First-principles data

Q: What does r²SCAN give for a (11-20)-oriented surface of hexagonal In1 N2 Sb1 Ti4 [P-6m2] (slab thickness = 7.9 Å)?
A: The surface energy γ is 1.51 J/m^2.

Task: estimate the r²SCAN+SOC result for a (110)-oriented surface of tetragonal Pt3 Ru1 [P4/mmm] (slab thickness = 9.7 Å).
Answer: surface energy γ 2.37 J/m^2

Task: estimate the WC result for a (110)-oriented surface of chalcopyrite InGaSb2 (slab thickness = 8.9 Å) (remark: doubtful: it includes the strain energy of another functional's geometry).
Answer: surface energy γ 0.51 J/m^2

Q: What does HSE give for a (100)-oriented surface of tetragonal Ag2 Ge1 Hg1 Se4 [I-42m] (slab thickness = 14.7 Å) (remark: doubtful: it includes the strain energy of another functional's geometry)?
A: The surface energy γ is 0.36 J/m^2.

Task: estimate the PET-OMAD-S (machine-learned potential) result for a (101)-oriented surface of tetragonal B1 Mg2 Pd2 Pt4 [I4/mmm] (slab thickness = 4.6 Å).
Answer: surface energy γ 1.59 J/m^2

Q: What does PET-MAD-S 1.6 (machine-learned potential) give for a (110)-oriented surface of tetragonal Ir2 Mg1 Y3 [P4/mmm] (slab thickness = 9.8 Å)?
A: The surface energy γ is 1.22 J/m^2.

Q: What does BEEF-vdW give for the (100) surface of Ta2WMn [Pmma] (8.9 Å film) (remark: doubtful: it includes the strain energy of another functional's geometry)?
A: The surface energy γ is 2.97 J/m^2.

Q: What does GGA-PBEsol give for the (001) surface of Au4Ag3 [Immm] (10.0 Å film)?
A: The surface energy γ is 1.28 J/m^2.

Task: estimate the GGA-PBEsol result for the (010) surface of ScNb2O6 [P21/c] (4.8 Å film).
Answer: surface energy γ 1.03 J/m^2

Task: estimate the SevenNet-0 (machine-learned potential) result for a (010)-oriented surface of monoclinic Bi4 Se1 Te5 [C2/m] (slab thickness = 4.3 Å).
Answer: surface energy γ 0.16 J/m^2

Task: estimate the HSE result for a (100)-oriented surface of orthorhombic Ag5 Ba6 Pd1 [Cmmm] (slab thickness = 8.4 Å) (remark: doubtful: it includes the strain energy of another functional's geometry).
Answer: surface energy γ 0.40 J/m^2

Task: estimate the SevenNet-0 (machine-learned potential) result for a (100)-oriented surface of monoclinic Pd2 Pt4 V1 [C2/m] (slab thickness = 8.6 Å).
Answer: surface energy γ 1.63 J/m^2

Task: estimate the GGA-PBEsol result for the (110) surface of WRh8 [I4/mmm] (11.4 Å film).
Answer: surface energy γ 2.66 J/m^2

Task: estimate the r²SCAN result for the (010) surface of Au2Zn2Al [Cmc21] (13.7 Å film).
Answer: surface energy γ 1.20 J/m^2

Q: What does r²SCAN+D3(BJ) give for the (11-20) surface of Zr3NbC2N2 [P-6m2] (4.8 Å film)?
A: The surface energy γ is 3.36 J/m^2.

Task: estimate the r²SCAN result for a (110)-oriented surface of tetragonal C5 Hf1 Ti4 [I4/mmm] (slab thickness = 8.7 Å).
Answer: surface energy γ 1.73 J/m^2